{"formula": "a-HfO₂ (6.7 OH/nm²)", "case": "trimethylgallium adsorbed on a full inhibitor layer of butanethiol (bound by BuSH + OH* → C4H9S* + H2O; 3.3 per nm²), less one molecule per cell,, slab cell with a surface area of 1.19 nm²", "xc": "r2SCAN+rVV10", "remark": "not checked against measurements; one patch of a glass that a learned potential made", "molecular adsorption energy (negative if bound) [eV]": -0.99}
{"formula": "bare W(110)", "case": "tetrakis(dimethylamido)molybdenum adsorbed on a full inhibitor layer of butanethiol (bound by BuSH → C4H9S* + ½ H2; 6.1 per nm²), 1.48 nm² cell, gas at 10 Pa", "xc": "transition-state theory on optB88-vdW//r2SCAN+rVV10", "remark": "not checked against measurements; with estimated vibrations", "log10 of the equilibrium fractional coverage by the intact molecule, ignoring reactions (250 °C)": -9.6}
{"formula": "TiN(111) with a full layer of O in the places of the next N, and H on one O in three, carrying the product of O-H* + MoOCl₄ → O-MoOCl₃* + HCl", "case": "H2 adsorbed, slab cell with a surface area of 0.93 nm²", "xc": "r2SCAN+rVV10", "remark": "the precursor's own reaction is doubtful", "change in the cell's dipole moment on adsorption (positive if its positive end points outward) [e Å]": -0.01, "change in work function on adsorption [eV]": 0.01, "zero-point correction to the adsorption energy [eV]": 0.06, "harmonic entropy of adsorption (250 °C, 1 bar) [J/(mol K)]": -71}
{"formula": "amorphous SiO2 with 4.1 OH per nm²", "case": "reaction O-H* + HfCl4 → O-HfCl3* + HCl at a full inhibitor layer of (tert-butyl)(dimethylamino)dimethylsilane (bound by SiMe2(tBu)(NMe2) + H* → SiC6H15* + C2H7N; 2.1 per nm²), less one molecule per cell,, 1.45 nm² cell", "xc": "optB88-vdW//r2SCAN+rVV10", "remark": "not checked against measurements; one patch of a glass that a learned potential made; the slab has a lower form", "transition-state energy (relative to the separated reactants) [eV]": -0.64, "activation barrier (from the adsorbed state) [eV]": 0.55, "shift of the transition-state energy by the inhibitor (inhibited less uninhibited surface, each at its best site) [eV]": 0.05, "reaction energy (from the separated reactants to the adsorbed products) [eV]": -0.80, "reaction energy (from the separated reactants to the separated products) [eV]": -0.55}